Simulation summary

amorphous Ga0.87Sn0.13O1.565 / r2SCAN+rVV10 (remark: a learned potential made the glass) / optical dielectric constant 3.72 / total static dielectric constant 11.9
amorphous La0.59Nb0.41O1.91 / r2SCAN+rVV10 (remark: a learned potential made the glass) / optical dielectric constant 4.28 / total static dielectric constant 24.6